{"formula": "melt-quenched amorphous InGaZnO4 (quench rate 270 K/ps)", "case": "Zn atom (with a share of the trapped electrons; neighbours O at 2.02, 2.05 and 2.08 Å; nearest metal Ga at 2.53 Å; 1.82 Å from the defect) at an O vacancy (charge 0; the missing O was bonded to 1 In, 1 Ga and 2 Zn; nearest metals Ga at 1.5 Å, Zn at 1.8 Å, In at 2.3 Å, Zn at 2.6 Å and Ga at 3.4 Å)", "xc": "HSE06 ΔSCF on r2SCAN geometries", "remark": "not checked against measurements; a learned potential made the glass; the structure isn't a minimum in HSE06; includes a lasting rearrangement of the glass", "Zn 2p core-level binding energy shift relative to the Zn average in the defect-free film [eV]": -0.32}